First-principles data

* tetragonal CoRhTa<sub>4</sub> (space group No. 124), (101) surface plane, 5.8 Å thick film: r2SCAN average nearest-neighbor distance 2.526 Å, separation of the film's two opposite outermost atomic planes 4.291 Å, closest atom–atom distance 2.387 Å
* Fe4Pd4Ni (space group I4/mmm), (100) surface, 8.0 Å film: PBEsol average nearest-neighbor distance 2.523 Å, separation of the film's two opposite outermost atomic planes 6.666 Å, closest atom–atom distance 2.404 Å
* tetragonal Al<sub>5</sub>Rh<sub>4</sub>Ru (space group No. 123), (101) surface plane, 8.7 Å thick film: r2SCAN average nearest-neighbor distance 2.472 Å, separation of the film's two opposite outermost atomic planes 7.950 Å, closest atom–atom distance 2.419 Å
* tetragonal CoRhRu (space group No. 107), (100) surface plane, 9.2 Å thick film: PBEsol average nearest-neighbor distance 2.473 Å, separation of the film's two opposite outermost atomic planes 7.695 Å, closest atom–atom distance 2.406 Å
* monoclinic Sb<sub>2</sub>Se<sub>4</sub>Te (space group No. 12): rev-vdW-DF2 (remark: doubtful) average nearest-neighbor distance 2.724 Å, unit-cell parameter a 13.49 Å, b 3.960 Å, c 8.523 Å, average distance between Se and its 2 nearest neighbours 2.738 Å
* cubic Ba<sub>3</sub>Pd<sub>4</sub>Zn<sub>4</sub> (space group No. 217), (100) surface plane, 7.9 Å thick film: r2SCAN average nearest-neighbor distance 2.695 Å, separation of the film's two opposite outermost atomic planes 6.910 Å, closest atom–atom distance 2.418 Å
* trigonal Ba<sub>6</sub>Pd<sub>2</sub>Zn (space group No. 162), (11-20) surface plane, 7.9 Å thick film: r2SCAN average nearest-neighbor distance 3.054 Å, separation of the film's two opposite outermost atomic planes 6.278 Å, closest atom–atom distance 2.973 Å
* tetragonal CoFe<sub>5</sub>Mn<sub>2</sub> (space group No. 107), (100) surface plane, 3.9 Å thick film: PBEsol (remark: doubtful) average nearest-neighbor distance 2.344 Å, separation of the film's two opposite outermost atomic planes 2.651 Å, closest atom–atom distance 2.308 Å